DFT results

r2SCAN predicts that the Ta_Zr defect (8-fold site) in Zr5GaSn3 (space group P63/mcm) (site fraction 1/20) has a substitution energy E_sub of 1.0 eV.